## NaAg2PSe4 in I-42m
r²SCAN+rVV10 results
zz component of the Na electric-field-gradient tensor in its principal axis system: 0.39 ×10²¹ V/m²
sodium electric field gradient (EFG) asymmetry parameter: 0.00
abs(C$_Q$) for Na: 0.979 MHz
highest ν$_{NQR}$(Na): 0.489 MHz
zz component of the Ag electric-field-gradient tensor in its principal axis system: 7.53 ×10²¹ V/m²
silver electric field gradient (EFG) asymmetry parameter: 0.00

## PSeCl9 in Ima2
r²SCAN+rVV10 results
zz component of the P electric-field-gradient tensor in its principal axis system: 0.73 ×10²¹ V/m²
phosphorus electric field gradient (EFG) asymmetry parameter: 0.69

## InPd$_3$Pt$_2$ in P2$_1$/m, No. 11
r2SCAN results
zz component of the In electric-field-gradient tensor in its principal axis system: 1.74 ×10²¹ V/m²
indium electric field gradient (EFG) asymmetry parameter: 0.54
abs(C$_Q$) for In: 32.5 MHz
highest ν$_{NQR}$(In): 5.28 MHz

## AlBa$_3$Sn$_3$ in C2/m, No. 12
r2SCAN results
zz component of the Al electric-field-gradient tensor in its principal axis system: -0.54 ×10²¹ V/m²
aluminum electric field gradient (EFG) asymmetry parameter: 0.10
abs(C$_Q$) for Al: 1.90 MHz
highest ν$_{NQR}$(Al): 0.569 MHz

## AlNb2Te4 in P21/c
r²SCAN+rVV10 results
zz component of the Al electric-field-gradient tensor in its principal axis system: -3.76 ×10²¹ V/m²
aluminum electric field gradient (EFG) asymmetry parameter: 0.67
abs(C$_Q$) for Al: 13.3 MHz
highest ν$_{NQR}$(Al): 3.73 MHz

## CuPt$_2$Zn$_6$ in C2/m, No. 12
r2SCAN results
zz component of the Cu electric-field-gradient tensor in its principal axis system: 2.97 ×10²¹ V/m²
copper electric field gradient (EFG) asymmetry parameter: 0.07
abs(C$_Q$) for Cu: 15.8 MHz
highest ν$_{NQR}$(Cu): 7.92 MHz

## HSiSr in R-3m, No. 166
r2SCAN results
zz component of the H electric-field-gradient tensor in its principal axis system: -0.01 ×10²¹ V/m²

## Ba$_3$Gd$_2$O$_7$ in I4/mmm, No. 139
r2SCAN results
zz component of the Gd electric-field-gradient tensor in its principal axis system: 7.60 ×10²¹ V/m²
gadolinium electric field gradient (EFG) asymmetry parameter: 0.00
abs(C$_Q$) for Gd: 234 MHz
highest ν$_{NQR}$(Gd): 117 MHz

## AgBa$_3$Tl$_2$ in Cmmm, No. 65
r2SCAN results
zz component of the Ag electric-field-gradient tensor in its principal axis system: 3.23 ×10²¹ V/m²
silver electric field gradient (EFG) asymmetry parameter: 0.81
zz component of the Tl electric-field-gradient tensor in its principal axis system: -5.25 ×10²¹ V/m²
thallium electric field gradient (EFG) asymmetry parameter: 0.06

## O$_6$SbScYb$_2$ in P2$_1$/c, No. 14
r2SCAN results
zz component of the Sc electric-field-gradient tensor in its principal axis system: 0.74 ×10²¹ V/m²
scandium electric field gradient (EFG) asymmetry parameter: 0.58
abs(C$_Q$) for Sc: 3.92 MHz
highest ν$_{NQR}$(Sc): 0.811 MHz
zz component of the Sb electric-field-gradient tensor in its principal axis system: -1.80 ×10²¹ V/m²
antimony electric field gradient (EFG) asymmetry parameter: 0.73

## Au$_6$MgZn$_2$ in P-3m1, No. 164
r2SCAN results
zz component of the Mg electric-field-gradient tensor in its principal axis system: -0.50 ×10²¹ V/m²
magnesium electric field gradient (EFG) asymmetry parameter: 0.00
abs(C$_Q$) for Mg: 2.40 MHz
highest ν$_{NQR}$(Mg): 0.720 MHz
zz component of the Zn electric-field-gradient tensor in its principal axis system: -0.51 ×10²¹ V/m²
zinc electric field gradient (EFG) asymmetry parameter: 0.00

## Cs3YF6 in I4/mmm
r2SCAN results
zz component of the Y electric-field-gradient tensor in its principal axis system: 5.81 ×10²¹ V/m²
yttrium electric field gradient (EFG) asymmetry parameter: 0.00

## HgTl2S in R3m
r²SCAN+rVV10 results
zz component of the S electric-field-gradient tensor in its principal axis system: -0.66 ×10²¹ V/m²
sulfur electric field gradient (EFG) asymmetry parameter: 0.00
abs(C$_Q$) for S: 1.10 MHz
highest ν$_{NQR}$(S): 0.551 MHz

## F$_6$LiNaTc in P-31c, No. 163
r2SCAN results
zz component of the Na electric-field-gradient tensor in its principal axis system: -0.17 ×10²¹ V/m²
sodium electric field gradient (EFG) asymmetry parameter: 0.00
abs(C$_Q$) for Na: 0.428 MHz
highest ν$_{NQR}$(Na): 0.214 MHz
zz component of the Li electric-field-gradient tensor in its principal axis system: -0.029 ×10²¹ V/m²
lithium electric field gradient (EFG) asymmetry parameter: 0.00

## SrCuRuO6 in C2
r²SCAN+U results
zz component of the Sr electric-field-gradient tensor in its principal axis system: 4.25 ×10²¹ V/m²
strontium electric field gradient (EFG) asymmetry parameter: 0.51
abs(C$_Q$) for Sr: 31.3 MHz
highest ν$_{NQR}$(Sr): 5.11 MHz
zz component of the Cu electric-field-gradient tensor in its principal axis system: -14.6 ×10²¹ V/m²
copper electric field gradient (EFG) asymmetry parameter: 0.22

## La12Fe6Ga in Im-3
r2SCAN results
zz component of the La electric-field-gradient tensor in its principal axis system: -10.2 ×10²¹ V/m²
lanthanum electric field gradient (EFG) asymmetry parameter: 0.39
abs(C$_Q$) for La: 50.8 MHz
highest ν$_{NQR}$(La): 10.7 MHz
zz component of the Fe electric-field-gradient tensor in its principal axis system: 3.22 ×10²¹ V/m²
iron electric field gradient (EFG) asymmetry parameter: 0.68

## Cu$_2$KNbSe$_4$ in Ama2, No. 40
r²SCAN+rVV10 results
zz component of the K electric-field-gradient tensor in its principal axis system: -0.57 ×10²¹ V/m²
potassium electric field gradient (EFG) asymmetry parameter: 0.15
abs(C$_Q$) for K: 0.827 MHz
highest ν$_{NQR}$(K): 0.415 MHz
zz component of the Nb electric-field-gradient tensor in its principal axis system: -2.76 ×10²¹ V/m²
niobium electric field gradient (EFG) asymmetry parameter: 0.18

## Ca3Mg4Cu2 in C2/m
r2SCAN results
zz component of the Cu electric-field-gradient tensor in its principal axis system: -1.42 ×10²¹ V/m²
copper electric field gradient (EFG) asymmetry parameter: 0.36
abs(C$_Q$) for Cu: 7.54 MHz
highest ν$_{NQR}$(Cu): 3.85 MHz

## AgBr$_6$Cd$_2$K in C2/c, No. 15
r²SCAN+rVV10 results
zz component of the Cd electric-field-gradient tensor in its principal axis system: 2.95 ×10²¹ V/m²
cadmium electric field gradient (EFG) asymmetry parameter: 0.90

## La6RhSe3S2 in C2/m
r²SCAN+rVV10 results
zz component of the Rh electric-field-gradient tensor in its principal axis system: -7.23 ×10²¹ V/m²
rhodium electric field gradient (EFG) asymmetry parameter: 0.78
zz component of the S electric-field-gradient tensor in its principal axis system: 0.27 ×10²¹ V/m²
sulfur electric field gradient (EFG) asymmetry parameter: 0.16
abs(C$_Q$) for S: 0.453 MHz
highest ν$_{NQR}$(S): 0.228 MHz

## Cu$_6$Ga$_6$La in Immm, No. 71
r2SCAN results
zz component of the La electric-field-gradient tensor in its principal axis system: -4.96 ×10²¹ V/m²
lanthanum electric field gradient (EFG) asymmetry parameter: 0.66
abs(C$_Q$) for La: 24.7 MHz
highest ν$_{NQR}$(La): 5.05 MHz

## AgIn$_6$La in P4/mmm, No. 123
r2SCAN results
zz component of the La electric-field-gradient tensor in its principal axis system: 0.90 ×10²¹ V/m²
lanthanum electric field gradient (EFG) asymmetry parameter: 0.00
abs(C$_Q$) for La: 4.46 MHz
highest ν$_{NQR}$(La): 0.956 MHz
zz component of the Ag electric-field-gradient tensor in its principal axis system: 1.82 ×10²¹ V/m²
silver electric field gradient (EFG) asymmetry parameter: 0.00

## Ba2CuTaS6 in P-3m1
r2SCAN results
zz component of the Ba electric-field-gradient tensor in its principal axis system: 4.87 ×10²¹ V/m²
barium electric field gradient (EFG) asymmetry parameter: 0.01
abs(C$_Q$) for Ba: 27.8 MHz
highest ν$_{NQR}$(Ba): 13.9 MHz
zz component of the Cu electric-field-gradient tensor in its principal axis system: 0.54 ×10²¹ V/m²
copper electric field gradient (EFG) asymmetry parameter: 0.12

## Nb$_3$Si$_4$Y$_2$ in P2$_1$/c, No. 14
r2SCAN results
zz component of the Y electric-field-gradient tensor in its principal axis system: 3.26 ×10²¹ V/m²
yttrium electric field gradient (EFG) asymmetry parameter: 0.93

## Pd8In2S in Immm
r2SCAN results
zz component of the In electric-field-gradient tensor in its principal axis system: -5.13 ×10²¹ V/m²
indium electric field gradient (EFG) asymmetry parameter: 0.01
abs(C$_Q$) for In: 95.8 MHz
highest ν$_{NQR}$(In): 16.0 MHz
zz component of the S electric-field-gradient tensor in its principal axis system: -1.92 ×10²¹ V/m²
sulfur electric field gradient (EFG) asymmetry parameter: 0.71

## Cd$_2$Cl$_8$Cs$_3$K in P-3m1, No. 164
r²SCAN+rVV10 results
zz component of the K electric-field-gradient tensor in its principal axis system: -1.68 ×10²¹ V/m²
potassium electric field gradient (EFG) asymmetry parameter: 0.00
abs(C$_Q$) for K: 2.45 MHz
highest ν$_{NQR}$(K): 1.23 MHz
zz component of the Cd electric-field-gradient tensor in its principal axis system: -7.84 ×10²¹ V/m²
cadmium electric field gradient (EFG) asymmetry parameter: 0.00

## Ge$_4$La$_2$Ta$_3$ in P2$_1$/c, No. 14
r2SCAN results
zz component of the La electric-field-gradient tensor in its principal axis system: 10.7 ×10²¹ V/m²
lanthanum electric field gradient (EFG) asymmetry parameter: 0.58
abs(C$_Q$) for La: 53.2 MHz
highest ν$_{NQR}$(La): 11.0 MHz

## La2AuTe in Cmcm
r²SCAN+rVV10 results
zz component of the Te electric-field-gradient tensor in its principal axis system: -2.40 ×10²¹ V/m²
tellurium electric field gradient (EFG) asymmetry parameter: 0.62

## AlAsBiO$_6$ in P-31c, No. 163
r2SCAN results
zz component of the Bi electric-field-gradient tensor in its principal axis system: -10.7 ×10²¹ V/m²
bismuth electric field gradient (EFG) asymmetry parameter: 0.00
abs(C$_Q$) for Bi: 110 MHz
highest ν$_{NQR}$(Bi): 18.3 MHz
zz component of the Al electric-field-gradient tensor in its principal axis system: 0.89 ×10²¹ V/m²
aluminum electric field gradient (EFG) asymmetry parameter: 0.00

## Al$_3$BaRh$_2$ in Cmcm, No. 63
r2SCAN results
zz component of the Ba electric-field-gradient tensor in its principal axis system: -13.7 ×10²¹ V/m²
barium electric field gradient (EFG) asymmetry parameter: 0.83
abs(C$_Q$) for Ba: 78.4 MHz
highest ν$_{NQR}$(Ba): 43.5 MHz
zz component of the Rh electric-field-gradient tensor in its principal axis system: -11.7 ×10²¹ V/m²
rhodium electric field gradient (EFG) asymmetry parameter: 0.22

## K2YUS4 in P2/m
r²SCAN+rVV10 results
zz component of the Y electric-field-gradient tensor in its principal axis system: 1.81 ×10²¹ V/m²
yttrium electric field gradient (EFG) asymmetry parameter: 0.07

## MnSnF6 in P312
r²SCAN+U results
zz component of the Mn electric-field-gradient tensor in its principal axis system: -1.39 ×10²¹ V/m²
manganese electric field gradient (EFG) asymmetry parameter: 0.00
abs(C$_Q$) for Mn: 11.1 MHz
highest ν$_{NQR}$(Mn): 3.32 MHz
zz component of the Sn electric-field-gradient tensor in its principal axis system: -2.24 ×10²¹ V/m²
tin electric field gradient (EFG) asymmetry parameter: 0.00